{"formula": "orthorhombic ordered NiGe0.5Si0.5", "sg": "Pmm2, orthorhombic", "case": "+1.6% uniaxial strain along [100]", "xc": "PET-OMat-S (machine-learned potential)", "total energy per atom referenced to zero strain [meV per atom]": 0.190, "σ_uniaxial (tensile > 0) [GPa]": 0.319}
{"formula": "rhombohedral ordered BiSbSe1.5Te1.5", "sg": "R3m, rhombohedral", "case": "-3% biaxial strain in the (0001) plane, other dimensions held", "xc": "PBE+D3(BJ)", "total energy per atom referenced to zero strain [meV per atom]": 19.48, "avg. in-plane stress (+ = tension) [GPa]": -3.706}
{"formula": "tetragonal PtZnAl4", "sg": "I422, tetragonal", "case": "-0.8% uniaxial strain along [001]", "xc": "PET-OMAD-S (machine-learned potential)", "total energy per atom referenced to zero strain [meV per atom]": 0.386, "σ_uniaxial (tensile > 0) [GPa]": -1.040}
{"formula": "GaAl2P2As", "sg": "Imm2", "case": "+3% shear strain between [001] and [100]", "xc": "DFT (PBEsol)", "total energy per atom referenced to zero strain [meV per atom]": 3.461, "shear stress [GPa]": 1.748}
{"formula": "Bi3SbS3Te3", "case": "atomically thin sheet, +1% biaxial strain in its plane", "xc": "MACE-MPA-0 (machine-learned potential)", "total energy per atom referenced to zero strain [meV per atom]": 1.302, "average in-plane stress (tensile positive) [N/m]": 0.656}
{"formula": "orthorhombic ordered Sn0.5Ge0.5O2", "sg": "Cmmm, orthorhombic", "case": "+2% biaxial strain in the (001) plane", "xc": "SevenNet-l3i5 (machine-learned potential)", "total energy per atom referenced to zero strain [meV per atom]": 7.518, "avg. in-plane stress (+ = tension) [GPa]": 5.186}
{"formula": "fergusonite yttrium orthoniobate", "case": "-2.4% uniaxial strain along [100]", "xc": "MACE-MPA-0+D3(BJ) (machine-learned potential)", "total energy per atom referenced to zero strain [meV per atom]": 3.841, "σ_uniaxial (tensile > 0) [GPa]": -4.228}
{"formula": "rutile-type magnesium difluoride", "case": "+0.8% uniaxial strain along [110]", "xc": "PET-OMAD-S (machine-learned potential)", "total energy per atom referenced to zero strain [meV per atom]": 0.406, "σ_uniaxial (tensile > 0) [GPa]": 1.455}
{"formula": "MoTe2", "case": "sheet, +0.5% biaxial strain in its plane", "xc": "r2SCAN meta-GGA", "total energy per atom referenced to zero strain [meV per atom]": 0.440, "average in-plane stress (tensile positive) [N/m]": 0.539}
{"formula": "monoclinic ordered Sn0.5Si0.5O2", "sg": "P2, monoclinic", "case": "+1% uniaxial strain along [010]", "xc": "PET-OMat-S (machine-learned potential)", "total energy per atom referenced to zero strain [meV per atom]": 0.161, "σ_uniaxial (tensile > 0) [GPa]": 0.325}
{"formula": "Li4Cl3Br", "sg": "Cmmm", "case": "-2% uniaxial strain along [100]", "xc": "revPBE", "total energy per atom referenced to zero strain [meV per atom]": 1.107, "σ_uniaxial (tensile > 0) [GPa]": -0.902}
{"formula": "tetragonal ordered PbHf0.5Zr0.5O3", "sg": "P4mm, tetragonal", "case": "+2% biaxial strain in the (100) plane", "xc": "DFT (PBEsol)", "total energy per atom referenced to zero strain [meV per atom]": 8.743, "avg. in-plane stress (+ = tension) [GPa]": 4.757}
{"formula": "cubic Tl2TeCl6", "sg": "Fm-3m, cubic", "case": "+1.5% biaxial strain in the (001) plane", "xc": "DFT-LDA", "total energy per atom referenced to zero strain [meV per atom]": 0.805, "avg. in-plane stress (+ = tension) [GPa]": 0.474}
{"formula": "monoclinic Si2GeO6", "sg": "C2, monoclinic", "case": "+2.4% biaxial strain in the (001) plane, other dimensions held", "xc": "PET-OMat-S (machine-learned potential)", "total energy per atom referenced to zero strain [meV per atom]": 4.350, "avg. in-plane stress (+ = tension) [GPa]": 2.026}
{"formula": "GeSiN2O", "sg": "Cm", "case": "-1% uniaxial strain along [100]", "xc": "PET-OMat-S (machine-learned potential)", "total energy per atom referenced to zero strain [meV per atom]": 0.646, "σ_uniaxial (tensile > 0) [GPa]": -1.657}
{"formula": "hexagonal barium titanium oxide", "sg": "P63/mmc, hexagonal", "case": "+2% uniaxial strain along [1-100]", "xc": "PET-MAD-S 1.6 (machine-learned potential)", "total energy per atom referenced to zero strain [meV per atom]": 3.642, "σ_uniaxial (tensile > 0) [GPa]": 4.370}